DFT results

DFT-PBEsol gives the band of the C-O stretch of CO bonded to Mo (the lower in wavenumber of 2 such; 4 modes per cell) at the reacting site after the step Mo(CO)6 → Mo(CO)5* + CO* on pristine Cu(111) slab (cell covering 0.9 square nanometres) (remark: such values missed their lab check in r2SCAN+rVV10; the product may have lower forms) a harmonic wavenumber (intensity-weighted mean) of 1986 cm-1.

DFT-HSE06 predicts that the complex formed by substitutional fluorine on the oxygen site and a hafnium monovacancy (F_O–V_Hf) in hafnon (HfSiO4) (charge 0, spin 1/2, about C1 symmetry, nucleus: Hf with 8 O at 1.97 to 2.39 Å, 2.39 Å from the atom with the most spin) (remark: this charge is never the stable one; the isotropic part lacks core polarization) has a principal ¹⁷⁷Hf hyperfine value (smallest in size) of -10.2 MHz, a principal ¹⁷⁷Hf hyperfine value (middle in size) of -10.6 MHz and a principal ¹⁷⁷Hf hyperfine value (largest in size) of -11.7 MHz.

DFT-r2SCAN gives substitutional boron on the indium site (B_In) in bixbyite In2O3 (C2-symmetry In site, charge +3, N↑ − N↓ = 1, off-centre relaxed B) a distance from B to O (the nearest O among the neighbors of B and of its starting site) of 1.44 Å, a stretching force constant between B and O (the nearest O among the neighbors of B and of its starting site) of 14.0 eV/Å², a distance from B to O (the 2nd nearest O among the neighbors of B and of its starting site) of 1.48 Å, a stretching force constant between B and O (the 2nd nearest O among the neighbors of B and of its starting site) of 8.8 eV/Å², a distance from B to O (the 3rd nearest O among the neighbors of B and of its starting site) of 1.51 Å and a stretching force constant between B and O (the 3rd nearest O among the neighbors of B and of its starting site) of 6.5 eV/Å².

harmonic transition-state theory on r²SCAN+rVV10//rev-vdW-DF2 predicts that the reaction Sc(Me-amd)3* → Sc(Me-amd)2* + Me-amd* on Al/Sc-terminated Al3Sc(111) precovered with 2.0 Me-amd per nm² (2.03 nm² cell, Me-amd: N,N'-dimethylacetamidinate) (remark: the same calculation in rev-vdW-DF2 missed its lab check on clean surfaces' barriers; the layer rearranges into a higher form than its reference, and a lower one may exist; any barrier to entering the layer is left out; may be too fast, as any rise to the separated fragments isn't counted) has a log10 of the reaction probability per collision from the gas (300 °C, if the layer doesn't block it) of -13.8.

HSE06-D3(BJ)//r²SCAN+rVV10 with a ωB97M-V cluster correction gives the reaction BCl3(g) → BCl2* + Cl* (dissociative adsorption) at the two atoms of the upper terrace's last dimer (bare Si and bare Si) on otherwise H-covered Si(001)-2×1 with rebonded SB steps (4.73 nm² cell) (remark: r2SCAN+rVV10 missed its lab check on barriers; a bare dimer is flat rather than buckled in some state; a barrierless path may exist) a transition-state energy (relative to the separated reactants) of -0.35 eV and a reverse barrier of 2.14 eV.

DFT-r2SCAN predicts that interstitial W in wurtzite GaN (P63mc) (charge 0) (remark: such values missed their lab check, which had only other elements; metastable, as the same atoms form a lower defect) has an initial-state Ga 2p binding-energy shift from the perfect crystal (one atom 2.3 Å from the defect's centre, the lower in value of 2 sorts there) of -0.04 eV, an initial-state Ga 2p binding-energy shift from the perfect crystal (one atom 2.3 Å from the defect's centre, the higher in value of 2 sorts there) of 0.02 eV, an initial-state Ga 2p binding-energy shift from the perfect crystal (one atom 2.5 Å from the defect's centre) of 0.04 eV, an initial-state Ga 2p binding-energy shift from the perfect crystal (one atom 2.7 Å from the defect's centre) of -0.05 eV, an initial-state Ga 2p binding-energy shift from the perfect crystal (mean over 2 atoms 2.8 Å from the defect's centre) of 0.01 eV and an initial-state Ga 2p binding-energy shift from the perfect crystal (one atom 3.5 Å from the defect's centre) of -0.04 eV.

RPBE gives a single Ni adatom on 1.5% biaxially tensile-strained Ru(0001) (remark: the same calculation in r2SCAN+rVV10 missed its lab check on metal adatoms) an adsorption energy from the free atom (negative if bound) of -3.661 eV.

rev-vdW-DF2 predicts that subsurface interstitial C under the Si-terminated C49-TiSi2(021) surface (axes a < c < b, 1.2 C atoms/nm², most stable site 2.37 to 4.73 Å deep) (remark: the real surface would probably be partly covered by its own adatoms) has a largest displacement of a host atom of 0.41 Å and a strain energy of the host lattice of 0.77 eV.